Crystal & Space group & Case & Functional & Remark & Result \\
\hline
w-Al$_{0.500}$Sc$_{0.500}$N with a 180° domain wall on (11$\bar{2}$0) & - & the armchair inversion boundary, one random arrangement of 240 sites & r2SCAN+rVV10 & - & unit-cell edge a of a single domain 3.389 Å; cell length c (monodomain) 4.798 Å \\
gas-phase dissociative ionization e⁻ + ZnMe(Me-amd) → Zn(Me-amd)⁺ + CH3 + 2 e⁻ & - & Me-amd: N,N'-dimethylacetamidinato & ωB97M-V//ωB97X-D3(BJ) & not checked against measurements & minimum energy thermochemically required for the reaction at 0 K 9.72 eV \\
monoclinic As$_2$Se$_3$ & C2/m & tantalum at an interstitial site & DD-RSH-CAM & a lower state may be missing; the guest may have taken a host atom's site; spin-orbit coupling matters here, and is left out; less sure for a partly filled d or f shell; this method missed its lab check & charge-state transition level (3+/-) referenced to the VBM 0.68 eV; charge-state transition level (3+/-) under the CBM 0.26 eV \\
H-transfer step from adsorbed CH$_3$N(CH$_2$)CH$_3$ to the Rh(111) surface, CH$_3$N(CH$_2$)CH$_3$* → CH$_3$N(CH)CH$_3$* + H* & - & - & optB88-vdW//rev-vdW-DF2 & the same calculation in rev-vdW-DF2 missed its lab check & barrier height from the adsorbed reactant to the transition state 0.52 eV \\